First-principles data

- NiFe5O8 [R-3m]: r2SCAN+U heat of formation -1.61 eV atom⁻¹
- Rb4GeSe4 [P42/nmc]: DFT-PBE heat of formation -1.00 eV atom⁻¹
- SrCaHf2O6 [Imm2]: PBE0 heat of formation -3.46 eV atom⁻¹
- BaNiO2 [P212121]: r2SCAN+U heat of formation -1.89 eV atom⁻¹
- CoTc2O8 [C2/c]: DFT (r2SCAN) heat of formation -1.45 eV atom⁻¹
- TlMoF4 [C2/c]: r2SCAN+U heat of formation -2.55 eV atom⁻¹
- Cs2RbMnCl6 [C2/m]: r2SCAN+rVV10 heat of formation -2.01 eV atom⁻¹
- baddeleyite-type NbON [P21/c]: r2SCAN+rVV10 heat of formation -2.05 eV atom⁻¹
- AgBiI4 [Imma]: DFT-PBE heat of formation -0.38 eV atom⁻¹
- TmAgTe2 [P63mc]: r2SCAN+rVV10 heat of formation -1.00 eV atom⁻¹
- ordered Rb0.5Na1.5O [P21/m]: DFT (r2SCAN) heat of formation -1.21 eV atom⁻¹
- dehydroxylated pyrophyllite (Al2Si4O11) [P-1]: r2SCAN+D4 heat of formation -3.10 eV atom⁻¹
- K2CrS2 [Cmc21]: DFT-PBE heat of formation -0.87 eV atom⁻¹
- LiIr2P2 [P3121]: DFT (r2SCAN) heat of formation -0.64 eV atom⁻¹
- Sc3Rh4Ge4 [Immm]: DFT (r2SCAN) heat of formation -0.93 eV atom⁻¹
- HgB2O4 [P21/c]: r2SCAN+rVV10 heat of formation -1.96 eV atom⁻¹